Within HSE06, on the structure from r2SCAN+U, gamma-Fe2WO6 is found to have a clamped-ion dielectric permittivity ε(∞) of 6.13. Cs2TiO3 (cesium metatitanate) (Cmcm) was studied in hybrid DFT (HSE06), where its clamped-ion dielectric permittivity ε(∞) equals 3.34, its frequency of the lowest-lying optic mode at the zone centre equals 44 1/cm and its maximum zone-center phonon frequency with LO-TO splitting equals 824 1/cm.